First-principles data

Crystal; Case; Functional; Remark; Result
bare Ru(10-10); inhibitor layer of butanethiol (bound by BuSH → C4H9S* + ½ H2), 0.92 nm² cell; RPBE//r2SCAN+rVV10; "r2SCAN+rVV10 missed its lab check on layers' densities and losses; its electronic state is in doubt"; reaction energy per added molecule (from 0 to 1.1 per nm²) -1.19 eV
bare TiN(100); "reaction LaCp3 → La(C5H5)2* + C5H5* (LaCp3 = tris(cyclopentadienyl)lanthanum) at a full inhibitor layer of aniline (bound by aniline → C6H6N* + ½ H2; 4.5 per nm²), less one molecule per cell,, 1.78 nm² cell, gas at 10 Pa"; transition-state theory on optB88-vdW//r2SCAN+rVV10; "not checked against measurements; from a constrained structure, not a true saddle; its electronic state is in doubt; the inhibitors move aside, over an unknown barrier; with estimated vibrations"; log10 of the rate constant of the reaction from the adsorbed state in s⁻¹ (250 °C) -38.3
a-HfO2 (6.7 OH/nm²); "MoCl5 adsorbed on a full inhibitor layer of bis(dimethylamino)dimethylsilane (bound by SiMe2(NMe2)2 + H* → SiC4H12N* + C2H7N; 1.7 per nm²), less one molecule per cell,, 1.19 nm² supercell"; transition-state theory on r2SCAN+rVV10; "not checked against measurements; its electronic state is in doubt; one patch of a glass that a learned potential made; with estimated vibrations"; "Arrhenius activation energy of molecular desorption (400 °C) 0.89 eV; log10 of the prefactor of molecular desorption in s⁻¹ (400 °C) 19.1; log10 of the rate constant of molecular desorption in s⁻¹ (250 °C) 10.5; log10 of the rate constant of molecular desorption in s⁻¹ (400 °C) 12.4"
bare copper(111); "RuO4 adsorbed on a full inhibitor layer of butyltrihydroxysilane (bound by Si(nBu)(OH)3 → SiC4H11O3* + ½ H2; 5.4 per nm²), less one molecule per cell,, 1.48 nm² supercell"; transition-state theory on optB88-vdW//r2SCAN+rVV10; "not checked against measurements; it binds more strongly between the inhibitors; the reference layer relaxed to a lower form; with estimated vibrations"; "Arrhenius activation energy of molecular desorption (250 °C) 0.88 eV; log10 of the rate constant of molecular desorption in s⁻¹ (150 °C) 4.9; log10 of the rate constant of molecular desorption in s⁻¹ (250 °C) 6.9; log10 of the rate constant of molecular desorption in s⁻¹ (350 °C) 8.3"
alpha-cristobalite SiO2(101) with 4.9 surface hydroxyls per nm² present as single silanols; "reaction O-[C3H9Si]* + MoCl5 → O-MoCl4* + [C3H9Si]Cl at a full inhibitor layer of (dimethylamino)trimethylsilane (bound by SiMe3(NMe2) + H* → SiC3H9* + C2H7N; 2.5 per nm²), 1.63 nm² supercell"; rev-vdW-DF2//r2SCAN+rVV10; not checked against measurements; "reaction energy (from the separated reactants to the adsorbed products) 0.37 eV; reaction energy (from the separated reactants to the separated products) 0.05 eV"
bare tungsten(110); reaction WF6 → WF5* + F*, 1.13 nm² supercell, gas pressure 10 Pa; transition-state theory on r2SCAN+rVV10; "this method missed its lab check on sticking probabilities; a lower, reacted state exists"; "log10 of the net rate per site in s⁻¹, ignoring competing reactions (150 °C) 4.2; log10 of the net rate per site in s⁻¹, ignoring competing reactions (250 °C) 4.1; log10 of the net rate per site in s⁻¹, ignoring competing reactions (350 °C) 4.1; log10 of the net rate per site in s⁻¹, ignoring competing reactions (450 °C) 4.1"